When YZr2Cu (P4mm) is calculated with HSE06, the DOS within ~0.2 eV of EF is 0.713 states/eV per atom and the average Fermi velocity is 3.150 10⁵ m/s.
We ran r2SCAN+rVV10 on La2AgAl7 (P4mm) (remark: doubtful: the average over energy may be far from the value at the Fermi level itself, and can even change the other way) and found that its DOS within ~0.2 eV of EF is 0.340 states/eV per atom.
When La3SnP4 (Pm-3m) is calculated with PET-OMAD-S (machine-learned potential) (remark: doubtful: the cell and its end members may not have kept one structure), the ΔE_mix vs. Fm-3m SnP and Fm-3m LaP is 40.46 meV per atom.
When FePdCu2 (P4mm) (+2% uniaxial strain along [100]) is calculated with r2SCAN, the V/N is 13 Å³/atom.
When Ga3NP2 (C222) is calculated with r2SCAN, the density ρ is 4.668 g/cm3, the avg. NN distance rNN is 2.134 Å, the unit-cell parameter a is 5.148 Å, the b-axis length is 15.34 Å, the unit-cell parameter c is 5.136 Å and the mean first-shell distance at the Ga site is 2.041 Å.
We ran PBE0 on MoW3O12 (Cm) and found that its highest Γ-point phonon frequency of the simulation cell is 1076 1/cm.
When Cs2Rb3KAt6 (Cm) is calculated with N12, the V/N is 57 Å³/atom.
We ran PBEsol on Cd5S3Te2 (Imm2) and found that its V/N is 28 Å³/atom.
We ran r2SCAN on Al3PTe2 (I4/mmm) and found that its Hill-averaged shear modulus GH is 25.80 GPa, its aggregate Young's modulus Y (VRH) is 63.18 GPa, its elastic tensor component C11 is 158.7 GPa, its elastic tensor component C12 is 20.00 GPa, its elastic tensor component C13 is 14.01 GPa and its elastic tensor component C33 is 29.84 GPa.
We ran PET-OMat-S (machine-learned potential) on Ca2RhNiZn (Imm2) (at 9 GPa) and found that its wavenumber of the lowest-lying optical phonon at the Brillouin zone centre (negative if imaginary) is 117.7 1/cm.
We ran LDA on Hf3Zn2Ga (P-3m1) and found that its V/N is 17 Å³/atom.
When Cd2SO (Cm) is calculated with vdW-DF-cx (remark: doubtful: it includes the strain energy of another functional's geometry), the ΔE_mix vs. P63mc CdS and P63mc CdO is 53.24 meV per atom.
When H3SBr (R3m) (-1.5% uniaxial strain along [1-100]) is calculated with PET-OMat-S+D3(BJ) (machine-learned potential) (remark: without LO-TO splitting), the ω_max(Γ) is 2095 1/cm.
We ran PBEsol on YAgSe2 (C2/m) and found that its wavenumber of the lowest-lying optical phonon at the Brillouin zone centre (negative if imaginary) is 53.86 1/cm, its orientationally averaged electronic relative permittivity εr,∞ is 8.684 and its static refractive index n(0) averaged over directions is 2.947.
When Ta10NiPt (C2/m) is calculated with SG4, the V/N is 17 Å³/atom.
We ran PET-OMat-S (machine-learned potential) on ordered CdSe0.2Te0.8 (R3m) (remark: without LO-TO splitting) and found that its ω_max(Γ) is 172 1/cm.
We ran r2SCAN+D3(BJ) on Ta2Se (P4/nmm) (remark: without LO-TO splitting) and found that its ω_max(Γ) is 219 1/cm.
When Zn3SnO (Pm-3m) is calculated with HSE06, the V/N is 16 Å³/atom.
We ran PBEsol on TaTi4Al5 (P4/mmm) and found that its elastic tensor component C33 is 186.2 GPa, its elastic tensor component C44 is 120.4 GPa, its Poisson's ratio (Voigt–Reuss–Hill average) is 0.261, its polycrystalline longitudinal sound velocity is 6.548 km s⁻¹, its polycrystalline transverse sound velocity is 3.722 km s⁻¹ and its Debye characteristic temperature from elastic data is 489.9 K.
When CaNi2Zn2 (I4/mmm) is calculated with HSE06, the DOS within ~0.2 eV of EF is 0.311 states/eV per atom.
We ran PBEsol on BeGePAs (I212121) and found that its electron band mass is 0.31 m0.
We ran GFN1-xTB (tight binding) on Cu7Si (Fm-3m) (-1% uniaxial strain along [110]) (remark: without LO-TO splitting) and found that its ω_max(Γ) is 172 1/cm.
We ran MACE-MPA-0 (machine-learned potential) on ZnAg2TiS4 (I-4) and found that its elastic tensor component C44 is 23.89 GPa, its Poisson's ratio (Voigt–Reuss–Hill average) is 0.356, its polycrystalline longitudinal sound velocity is 4.225 km s⁻¹, its polycrystalline transverse sound velocity is 1.996 km s⁻¹ and its Debye characteristic temperature from elastic data is 236.3 K.
We ran HSE06 on LiSc2AuO2Te2 (P-4m2) and found that its theoretical energy band gap is 0.5 eV.
We ran PET-OMAD-S+D3(BJ) (machine-learned potential) on KIrS2 (R3m) (+3% uniaxial strain along [0001], other dimensions held) (remark: without LO-TO splitting) and found that its ω_max(Γ) is 348 1/cm.
When Cd2MnS3 (P63mc) (+3% biaxial strain in the (11-20) plane) is calculated with r2SCAN+rVV10 (remark: not the ground state), the highest spin magnetic moment among all atomic sites is 4.494 μB.
We ran r2SCAN on In4N2AsSb (Pmm2) and found that its unit-cell parameter a is 3.914 Å, its b-axis length is 8.030 Å, its unit-cell parameter c is 5.743 Å, its density ρ is 6.291 g/cm3 and its avg. NN distance rNN is 2.359 Å.
When MgRhCuGa (F-43m) (on the lattice of MgRhPdGa) is calculated with LDA, the DOS within ~0.2 eV of EF is 0.438 states/eV per atom and the average Fermi velocity is 7.287 10⁵ m/s.
When InAl4As4Bi (R3m) is calculated with HSEsol, the theoretical energy band gap is 0.5 eV.
When ordered In0.5Al0.5BN2 (Pm) is calculated with GW (G0W0@r2SCAN), the theoretical energy band gap is 3.6 eV.
We ran HSE06 on NaLiCdSnS3Se (P1) and found that its V/N is 26 Å³/atom.
When ScAg3As2O8 (C2/m) (at 4 GPa) is calculated with HSE06 (remark: doubtful: two programs disagree under PBEsol), the theoretical energy band gap is 2.7 eV.